Computed values

When the ligand transfer F* + GeCl4 → Cl* + GeFCl3, which hands Cl to a top Si atom (originally bonded to 3 O and 1 F) on a-SiO2 surface, F surface density 4.1 nm⁻² (surface unit cell of 1.45 nm²) is calculated with r²SCAN+rVV10 (remark: one patch of a glass that a learned potential made; the surface is metastable, as it has a lower form), the length of the Cl–Si bond formed in the reaction, in the product geometry is 2.01 Å.